{"compound": "CuAl7", "space_group": "P4/mmm", "system": "neutral Cu-on-Al antisite (site 4 of 4), 32-atom cell, Al-rich", "method": "SevenNet-l3i5 (machine-learned potential)", "formation energy [eV]": -0.4}
{"compound": "NbIrCu4", "space_group": "F-43m", "system": "neutral Ir vacancy, 24-atom cell, from the pure elements", "method": "r²SCAN", "formation energy [eV]": 3.6}
{"compound": "Hf4C3S", "space_group": "P63/mmc", "system": "neutral C-on-S antisite, 48-atom cell, from the pure elements", "method": "r2SCAN+SOC", "remark": "doubtful: it includes the strain energy of another functional's geometry", "formation energy [eV]": 2.4}
{"compound": "La2PoH4", "space_group": "R-3m", "system": "neutral La vacancy, 49-atom cell, from the pure elements", "method": "r²SCAN", "formation energy [eV]": 7.5}
{"compound": "CdHgZn2S4", "space_group": "P-42m", "system": "neutral Cd vacancy, 32-atom cell, from the pure elements", "method": "SevenNet-l3i5 (machine-learned potential)", "formation energy [eV]": 2.8}
{"compound": "V3CoNi2Si3", "space_group": "P3m1", "system": "neutral Si vacancy (site 2 of 3), 36-atom cell, from the pure elements", "method": "r²SCAN", "remark": "doubtful", "formation energy [eV]": 2.1}
{"compound": "MgPd4Zn3", "space_group": "P4/mmm", "system": "neutral antisite Pd on the Zn sublattice (site 2 of 3), 32-atom cell, chemical potentials of the pure elements", "method": "PBEsol", "formation energy [eV]": 0.3}
{"compound": "La5Pd2Au", "space_group": "I4/mcm", "system": "neutral La vacancy (12-fold site), 32-atom cell, from the pure elements", "method": "PET-MAD-S 1.6 (machine-learned potential)", "remark": "doubtful: it relaxed to a cell whose proportions differ from the given one's by over 8%", "formation energy [eV]": 1.1}
{"compound": "Ba3MnSn2O9", "space_group": "P-3m1", "system": "neutral antisite Mn on the Sn sublattice, 30-atom cell, chemical potentials of the pure elements", "method": "PBEsol", "formation energy [eV]": 0.6}
{"compound": "Y6ScAlN8", "space_group": "P2/m", "system": "neutral antisite Sc on the Y sublattice (site 4 of 4), 32-atom cell, chemical potentials of the pure elements", "method": "OFR2", "remark": "doubtful: it includes the strain energy of another functional's geometry", "formation energy [eV]": 0.0}
{"compound": "Fe15Si", "space_group": "Pm-3m", "system": "neutral antisite Si on the Fe sublattice (site 1 of 4), in the iron-rich limit, using a cell of 32 atoms", "method": "PET-OMat-S (machine-learned potential)", "formation energy [eV]": 0.1}
{"compound": "SrIrZnO5", "space_group": "C2/c", "system": "neutral O vacancy defect (site 1 of 3), 32-atom cell, chemical potentials of the pure elements", "method": "MACE-MPA-0 (machine-learned potential)", "formation energy [eV]": 2.1}
{"compound": "gadolinium fluorosulfide", "space_group": "P4/nmm", "system": "neutral F vacancy defect, 24-atom cell, chemical potentials of the pure elements", "method": "SevenNet-l3i5 (machine-learned potential)", "formation energy [eV]": 5.3}
{"compound": "Ge7S3Se2Te2", "space_group": "Cm", "system": "neutral antisite Se on the Te sublattice (site 2 of 2), 42-atom cell, chemical potentials of the pure elements", "method": "HSE06", "remark": "doubtful: it includes the strain energy of another functional's geometry", "formation energy [eV]": -0.5}
{"compound": "copper indium telluride", "space_group": "Pmn2_1", "system": "neutral antisite Cu on the Te sublattice (next to 3 Cu and 1 In), 32-atom cell, chemical potentials of the pure elements", "method": "optPBE-vdW", "remark": "doubtful: it includes the strain energy of another functional's geometry", "formation energy [eV]": 1.5}
{"compound": "Sr2HgP2", "space_group": "Cmc2_1", "system": "neutral Sr vacancy defect (5-fold site), 30-atom cell, chemical potentials of the pure elements", "method": "r2SCAN+D4+SOC", "remark": "doubtful: it includes the strain energy of another functional's geometry", "formation energy [eV]": 4.9}